Computed values

At the r²SCAN+rVV10 level, cubic ZrOS shows a calculated energy gap of 2.8 eV.
According to r2SCAN, C40 TaSi₂ (space group P6₄22, #181) has a ΔH_f of -0.5 eV per atom. Experiment gives it a formation enthalpy of -28.5 kcal/mol (hexagonal, 298 K).